Simulation summary

compound; space group; case; functional; remark; result
Ag2AuSr; R3m; substitutional Mg on the Ag site (MgAg) (10-fold site), 1 in 16; r²SCAN-L; doubtful: it includes the strain energy of another functional's geometry; substitution energy E_sub 0.00 eV
Be4CdTe5; I-4m2; (100) surface, 8.1 Å film; HISS+SOC; -; electron affinity (EA) 3.25 eV
BeZnTe2; -; (010) film, about 8 Å thick ({11-20} on the underlying hexagonal axes); mBEEF; -; calculated direct band gap 2.956 eV
Cd4Mn3Sc2; Fmmm; -; DFT (PBEsol); doubtful: it relaxed to a cell whose proportions differ from the given one's by over 8%; net magnetic moment μ 0.24 μB/atom
Ga3Co4Ge; P4/mmm; -; PBEsol+DMFT; -; "largest long-lived d-shell local moment in the paramagnetic state 0.310 μ_B; largest instantaneous d-shell magnetic moment 1.375 μ_B"
HgK2SeTe; P2_1/m; -; hybrid DFT (HSE06); -; calculated direct band gap 1.504 eV
CoBaSO; P2_1/m; substitutional As on the S site (AsS), 1 in 8; BEEF-vdW; -; "total spin magnetic moment of the cell 0.999 μ_B; maximum local spin moment 2.169 μ_B"
MnZr3Sc3As2; P31m; neutral native Zr interstitial (Zr_{i}), 27-atom cell; DFT (r2SCAN); -; D(E) averaged from about 0.4 eV below to about 0.4 eV above E_F 0.849 states/eV per atom
Pb6TeSe3Br4; P1; -; DFT (r2SCAN); -; "m_h* (harmonic average over directions) 0.410 m0; mixing energy relative to Pb3Te2Br2 and Pb3Se2Br2 in the C2/m structure 4.668 meV per atom"
Ge5Si7; P2; neutral missing Ge atom (VGe) (site 2 of 3), 48-atom cell; hybrid DFT (HSE06); -; "calculated largest E_g near the Fermi energy 0.318 eV; calculated gap between the highest occupied and lowest unoccupied levels 0.000 eV"
InSiS3; C2/m; -; r²SCAN+D3(BJ); -; "cell parameter a 11.93 Å; b-axis lattice constant 3.526 Å; unit-cell edge length c 10.36 Å; density ρ 3.645 g cm⁻³; avg. NN distance r_NN 2.221 Å; conventional unit-cell parameter β 91.90 deg"
FeRhCo2; I-4m2; (100) surface, 5.4 Å film; DFT (PBEsol); -; calculated band gap E_g 0.00 eV
RuBa2O2Se2; C2/m; (010) face, 6.0 Å film; r²SCAN+D3(BJ)-ATM; -; net magnetic moment μ 0.19 μB/atom
B20 RuGe; P213; Cu substituting for Ru, 1 in 16; TM; doubtful: it includes the strain energy of another functional's geometry; substitution energy E_sub 0.68 eV
ZnCdO2; Pna2_1; (010) face, 6.9 Å film; HSEsol; -; electron affinity (EA) 4.45 eV
AuCaSrSi3; Fmmm; substitutional As on the Si site (AsSi) (site 1 of 2), 1 in 12; DFT (r2SCAN); -; substitution energy E_sub -0.18 eV
Cs3Rb2CuSb2; R-3m; -; hybrid DFT (HSE06); -; "cell parameter a 6.377 Å; unit-cell edge length c 29.28 Å; density ρ 4.236 g cm⁻³; avg. NN distance r_NN 3.328 Å; smallest interatomic separation 2.524 Å"
Cd2SSe; Cm; neutral S vacancy (site 2 of 2), 32-atom cell; hybrid DFT (HSE06); -; "mean outward relaxation of the nearest neighbours around the defect -0.173 Å; largest host-atom relaxation distance 0.829 Å"
Pt3Mg4; R-3m; -; hybrid DFT (HSE06); -; calculated band gap E_g 0.00 eV
Zn3Ta; P6_3/mmc; (0001) face, 6.7 Å film; DFT (r2SCAN); -; specific surface energy 1.97 J m-2
CdZn3Te4; R3m; -; DD-r²SCANH; -; "calculated largest E_g near the Fermi energy 2.089 eV; calculated gap between the highest occupied and lowest unoccupied levels 2.089 eV"
VCo3; Pm-3m; Ge substituting for V, 1 in 8; r²SCAN+SOC; -; substitution energy E_sub 0.53 eV
Sc4STe5; C2/m; (010) face, 7.8 Å film; MS-B86bl; -; electron affinity (EA) 4.28 eV
Nb2Co3Cu; R-3m; neutral Nb vacancy, 24-atom cell; DFT (r2SCAN); -; "D(E) averaged from about 0.4 eV below to about 0.4 eV above E_F 0.900 states/eV per atom; spin polarization around the Fermi energy -1.95 %; total spin magnetic moment of the cell 20.43 μ_B; maximum local spin moment 1.770 μ_B"
LaRuFeSi2; I-4m2; (100) surface, 6.2 Å film; vdW-DF-cx; -; electron work function 4.02 eV
In2Au4Pd; Cmmm; substitutional Cd on the In site (CdIn), 1 in 8; hybrid DFT (HSE06); -; substitution energy E_sub 0.08 eV
SnZr4Se10; -; substitutional Sc on the Zr site (ScZr) (site 1 of 2) in a sheet, 6.25% Sc; DFT (PBEsol); -; D(E) averaged from about 0.4 eV below to about 0.4 eV above E_F 0.140 states/eV per atom
Ba3Sn2O7; P2/m; Na substituting for Ba (8-fold site), 1 in 6; hybrid DFT (HSE06); -; "calculated largest E_g near the Fermi energy 2.561 eV; calculated gap between the highest occupied and lowest unoccupied levels 0.000 eV; total spin magnetic moment of the cell 1 μ_B; maximum local spin moment 0.420 μ_B"
Cr8W; I4/mmm; (110) face, 18.2 Å film; TASK; -; D(E) averaged from about 0.2 eV below to about 0.2 eV above E_F 0.704 states/eV per atom
Al3Ga3P4As2; Pm; neutral native Al interstitial (Al_{i}), 24-atom cell, from the pure elements; MS1; doubtful: it includes the strain energy of another functional's geometry; energy of formation 3.21 eV
Ga4P3As; Cmc2_1; substitutional Si on the As site (SiAs), 1 in 4; GAM; doubtful: it includes the strain energy of another functional's geometry; substitution energy E_sub 1.59 eV
La2Al2Ge; Cmcm; (100) surface, 8.2 Å film; rMS-RPBEl; doubtful: it includes the strain energy of another functional's geometry; specific surface energy 0.95 J m-2